DFT results

Ba2SrHgO4 [P2/m]
functional: GGA-PBEsol
remark: without LO-TO splitting
maximum zone-center phonon frequency (no LO-TO splitting): 450 1/cm

WV2S2Se4 [P3m1]
functional: HSE06+D3(BJ)
largest local magnetic moment (spin contribution): 1.238 μ_B